Simulation summary

crystal  space group  case  expt.  functional  remark  bulk modulus B [GPa]
titanium chromium carbide TiCrC  R3m  -  -  SevenNet-l3i5 (machine-learned potential)  -  153
Ir7Pb intermetallic  Fm-3m  -  -  SG4  -  330
ZrTaHf6 intermetallic  Amm2  -  -  GGA-PBEsol  -  117
CrNi3  P63/mmc  -  -  MACE-MPA-0 (machine-learned potential)  not the ground state  193
HfAu4Zn intermetallic  C2/m  -  -  MACE-MPA-0 (machine-learned potential)  -  142
strontium tin sulfide Sr2SnS3  C2/c  -  -  MACE-MPA-0 (machine-learned potential)  -  43
Hg2Cd3Se3Te2  R3m  -  -  PET-OMat-S (machine-learned potential)  -  38
C6H4BCl3N2Te  C2/m  -  -  rVV10  -  14
TiW4 intermetallic  Fmmm  -  -  MACE-MPA-0 (machine-learned potential)  -  270
iridium tin selenide IrSnSe4  P2/m  -  -  rVV10  -  54
Fr3HF2  P-3m1  -  -  r²SCAN  -  18
tellurium trioxide  R-3c  -  -  r²SCAN  -  114
Ba2YLuAu2Te6  C2/m  -  -  PET-OMat-S (machine-learned potential)  -  34
Ba2Pd6SiAs  R-3m  -  -  GGA-PBEsol  -  100
ruthenium metal  Fm-3m  -  Ru (hcp, P63/mmc): bulk modulus 320.8 GPa  r²SCAN  -  334
ZnTiGa2 intermetallic  P4/mmm  -  -  GGA-PBEsol  -  118
Sc3Te2Se2  C2/m  -  -  GGA-PBEsol  -  56
scandium indium aluminum nitride ScInAl2N4  C2/m  -  -  PET-OMat-S (machine-learned potential)  -  199
Cd2Mg2SeTe3  P3m1  -  -  r²SCAN  -  41
LaPt3 intermetallic  Pm-3m  -  -  r²SCAN  -  157
platinum zirconium oxide Pt2Zr2O  P4/mmm  -  -  GGA-PBEsol  -  199
Cs4Se2TeS3  Cc  P1 order with 62% unlike pairs  -  PET-MAD-S 1.6 (machine-learned potential)  -  12
B2 VRu  Pm-3m  started as CsCl type  -  GGA-PBEsol  -  276
germanium  -  -  bulk modulus 75 GPa (4-coordinated)  r²SCAN  -  71
CsGeBiI6  P312  -  -  vdW-DF-C09  doubtful: it relaxed to a cell whose proportions differ from the given one's by over 8%  13
rubidium magnesium zinc fluoride Rb2MgZnF6  Fm-3m  on the lattice of Rb2MgCdF6  -  PET-MAD-S 1.6 (machine-learned potential)  -  49
LaCuSO  R3m  -  -  MACE-MPA-0 (machine-learned potential)  -  70
titanium manganese antimonide TiMnSb  P4/nmm  -  -  SevenNet-l3i5 (machine-learned potential)  -  128
In4P2AsSb  Pmm2  -  -  GGA-PBEsol  -  56
ordered Ba0.8Ca0.2O  I4/m  on the lattice of Sr4CaO5  -  r²SCAN  -  126
ordered Mg0.5Cd0.5S  P-4m2  -  -  SevenNet-0 (machine-learned potential)  -  54
W3Ru4Ti intermetallic  I4/mmm  on the lattice of Nb3Ru4Ti  -  r²SCAN  -  240